We ran DFT-PBEsol on CuAsTe3 (010) in Cmc2_1, orthorhombic (d_slab = 9.3 Å) (remark: doubtful) and found that its workfunction is 4.40 eV.